Computed values

We ran PBEsol on Ta2O5 in C2/m and found that its magnetic moment is 0.00 Bohr magnetons per atom.